When La on the Zr site complexed with Sc on the Zr site in m-zirconium dioxide (charge -1, spin 1/2, about C1 symmetry, nucleus: Zr with 7 O at 2.03 to 2.35 Å, 3.84 Å from the atom with the most spin) is calculated with DD-PBE0 on HSE06 geometries (remark: this charge is never the stable one; the isotropic part is numerically unsure by about 3 MHz; the isotropic part lacks core polarization), the a_iso(⁹¹Zr) is -2.25 MHz.
When La on Hf's site next to a vacancy of O in HfZrO4 (space group Pc) (polar orthorhombic phase, Hf and Zr in alternate (001) planes, charge +2, spin 1/2, on the O site with 2 Hf and 1 Zr at a mean 2.11 Å, about C1 symmetry, nucleus: Zr with 7 O at 2.03 to 2.28 Å, 2.28 Å from the atom with the most spin) is calculated with PBEsol on HSE06 geometries (remark: the defect's images may have set the spin's place; the isotropic part is numerically unsure by about 3 MHz; the isotropic part lacks core polarization), the a_iso(⁹¹Zr) is 3.97 MHz.